Calculated properties

## HfNbO3N (space group P2_1), (100) surface
G₀W₀@r²SCAN, with the vacuum from r²SCAN results
G0W0 ionization potential: 7.94 eV
E_vac − E_CBM (G_0W_0): 4.22 eV